Computed values

Task: estimate the PBE result for ScNiAl (Amm2).
Answer: max. atomic spin moment m_s 0.000 Bohr magnetons

Task: estimate the PBE result for Na3Sb (Pmm2).
Answer: E_form -0.23 eV/atom
In the lab, Na3Sb (P63/mmc) shows a formation enthalpy of -197.6 kJ/mol.